DFT results

amorphous mixed oxide of indium, gallium and zinc in the atomic proportions 2:1:1, In atom (bonded to 5 O at 2.08 to 2.19 Å) (the higher in coupling of 2 such), no defects, quench #1 | r2SCAN meta-GGA (remark: such values missed their lab check, which had only other elements; a learned potential made the glass) | quadrupole coupling C_Q of ¹¹⁵In: -140 MHz | field-gradient asymmetry η: 0.47
rhodium (space group Fm-3m, #225), monovacancy (Va<sub>Rh</sub>) | LAK + defect scattering theory | residual resistivity in the dilute limit: 3.38 μΩ cm per at.%
a-In-Zn-O (cation ratio In:Zn = 1:3), O atom (bonded to 1 In and 3 Zn; 2.98 Å from the defect) at interstitial H (charge -1; as a hydroxyl; nearest metals In at 2.4 Å, Zn at 2.5 Å, Zn at 2.6 Å, Zn at 2.8 Å and Zn at 2.9 Å) | LAK on r²SCAN geometries (remark: such values missed their lab check; a learned potential made the glass; it may ionize in a larger cell; metals trap two of the electrons, and in HSE06 such forms are almost never as stable as charge +1; includes a lasting rearrangement of the glass) | quadrupole coupling C_Q of ¹⁷O: 2.97 MHz
oxidation of the Ge–Si bond in the SiGe cluster model Ge(SiH<sub>3</sub>)F<sub>2</sub>-SiH<sub>3</sub> by HO<sub>2</sub>⁻ in water, 1 M etchant, +3 explicit H2O, multi-step oxidation | PBE0-D3(BJ)/SMD//B3LYP-D4 (remark: this method missed its lab check) | Gibbs energy of the reactant complex relative to the separated reactants (25 °C): 17.4 kJ/mol | Gibbs energy of the first intermediate relative to the separated reactants (adduct, 25 °C): -25.2 kJ/mol | Gibbs energy of the second transition state relative to the separated reactants (Si-O forms, Ge-Si breaks and Ge-O breaks, 25 °C): 21.0 kJ/mol | Gibbs energy of the second intermediate relative to the separated reactants (with the bond broken and nothing in its place, 25 °C): -33.8 kJ/mol | Gibbs energy of the third transition state relative to the separated reactants (Ge-O forms and O-O breaks, 25 °C): -2.1 kJ/mol | Gibbs energy of the product complex relative to the separated reactants (25 °C): -478.3 kJ/mol